First-principles data

Compound & Space group & Method & Cell volume per atom [Å^3/atom] \\
\hline
Be19SiS19 & P3 & r2SCAN & 14.7 \\
Sn2TeI2 & Pnma & r2SCAN+rVV10 & 37.5 \\
CaHf2TiRu4 & R-3m & r2SCAN & 16.6 \\
Au3VTe4 & P-43m & r2SCAN+rVV10 & 29.4 \\